Crystal; Space group; System; Theory; Remark; Result
Mo; #229; cleavage fracture on (111) planes, interlayer spacing 0.91 Å at the cleavage plane; RPBE on rescaled r2SCAN geometries; not checked against measurements; "ideal work of separation to form two surfaces relaxed with (1×1) periodicity 5.62 J m-2; rigid W_sep (both faces together, unrelaxed) 6.35 J m-2; peak cohesive stress in unrelaxed cleavage, approximated by the stress at r2SCAN's peak-stress opening 37.7 GPa"
Cu; #225; (111) cleavage through a layer of substitutional Zr on Cu sites, 1 Zr per 4 primitive in-plane unit cells (planar density 4.52 × 10¹⁴ cm⁻²), electrically neutral cell, fracture plane between layers initially 2.06 Å apart; PBEsol on rescaled r2SCAN geometries; not checked against measurements; energy per unit cross-sectional area to cleave into two relaxed surfaces 2.72 J m-2
Al; #225; (111) cleavage through a layer of substitutional Mo on Al sites, 1 Mo per 4 primitive in-plane unit cells (planar density 3.63 × 10¹⁴ cm⁻²), electrically neutral cell, fracture plane between layers initially 2.30 Å apart; PBEsol on rescaled r2SCAN geometries; not checked against measurements; energy per unit cross-sectional area to cleave into two relaxed surfaces 2.28 J m-2
Co; #194; (0001) cleavage through a layer of substitutional S on Co sites, 1 S per 4 primitive in-plane unit cells (planar density 4.78 × 10¹⁴ cm⁻²), electrically neutral cell, fracture plane between layers initially 1.98 Å apart; DFT-PBEsol; not checked against measurements; energy per unit cross-sectional area to cleave into two relaxed surfaces 3.87 J m-2
In; I4/mmm; cleavage on the (101) plane, body-centred tetragonal structure, cut between atomic planes 2.72 Å apart; RPBE on rescaled r2SCAN geometries; "not checked against measurements; in r2SCAN the structure is unstable, or nearly so, even before it's strained"; "ideal work of separation to form two surfaces relaxed with (1×1) periodicity 0.434 J m-2; rigid W_sep (both faces together, unrelaxed) 0.434 J m-2; peak cohesive stress in unrelaxed cleavage, approximated by the stress at r2SCAN's peak-stress opening 3.33 GPa"
Ru; #194; cleavage fracture on (011̄2) planes, interlayer spacing 0.53 Å at the cleavage plane; DFT-r2SCAN; not checked against measurements; "ideal work of separation to form two surfaces relaxed with (1×1) periodicity 6.67 J m-2; rigid W_sep (both faces together, unrelaxed) 7.02 J m-2; σ_max of the rigid traction–separation curve 43.0 GPa; opening δ at σ_max 0.53 Å; ideal work of separation per severed bond (no relaxation) 0.75 eV"
MgO; #225; cleavage fracture on (110) planes, magnesium and oxygen in the top layer of each fracture surface, split between planes spaced 1.48 Å apart; r2SCAN+rVV10 on r2SCAN geometries; not checked against measurements; "ideal work of separation to form two surfaces relaxed with (1×1) periodicity 5.40 J m-2; rigid W_sep (both faces together, unrelaxed) 5.75 J m-2; peak cohesive stress in unrelaxed cleavage, approximated by the stress at r2SCAN's peak-stress opening 37.3 GPa"
TiSi2; Fddd; cleavage on the (101) plane, C54 structure, axes b < a < c, cut between atomic planes 1.03 Å apart, with Si outermost on both sides; PBEsol on rescaled r2SCAN geometries; not checked against measurements; "ideal work of separation to form two surfaces relaxed with (1×1) periodicity 4.55 J m-2; rigid W_sep (both faces together, unrelaxed) 4.65 J m-2; peak cohesive stress in unrelaxed cleavage, approximated by the stress at r2SCAN's peak-stress opening 33.0 GPa"
RuSi; #221; cleavage fracture on (110) planes, ruthenium and silicon in the top layer of each fracture surface, split between planes spaced 2.06 Å apart; PBEsol on rescaled r2SCAN geometries; not checked against measurements; "ideal work of separation to form two surfaces relaxed with (1×1) periodicity 3.81 J m-2; rigid W_sep (both faces together, unrelaxed) 4.13 J m-2; peak cohesive stress in unrelaxed cleavage, approximated by the stress at r2SCAN's peak-stress opening 32.3 GPa"
WC; #187; cleavage fracture on (101̄0) planes, WC prototype, cleavage through the 1.68 Å interlayer gap, complementary C and W terminations; DFT-r2SCAN; not checked against measurements; "ideal work of separation to form two surfaces relaxed with (1×1) periodicity 7.42 J m-2; rigid W_sep (both faces together, unrelaxed) 8.62 J m-2; σ_max of the rigid traction–separation curve 67.5 GPa; opening δ at σ_max 0.52 Å; ideal work of separation per severed bond (no relaxation) 2.22 eV"
NiSi2; Fm-3m; cleavage on the (111) plane, fluorite-type structure, cut between atomic planes 1.55 Å apart, with Si outermost on both sides; PBEsol on rescaled r2SCAN geometries; not checked against measurements; "ideal work of separation to form two surfaces relaxed with (1×1) periodicity 2.48 J m-2; rigid W_sep (both faces together, unrelaxed) 2.59 J m-2; peak cohesive stress in unrelaxed cleavage, approximated by the stress at r2SCAN's peak-stress opening 23.2 GPa"
HfO₂; #14; cleavage fracture on (010) planes, monoclinic baddeleyite phase, a < b < c, β = 100°, cleaved between atomic layers 0.08 Å apart, both surfaces O-terminated; r2SCAN+rVV10 on r2SCAN geometries; "not checked against measurements; may depend on the slab's thickness; the slab may have begun to change phase, so it may depend on the thickness"; ideal work of separation to form two surfaces relaxed with (1×1) periodicity 3.78 J m-2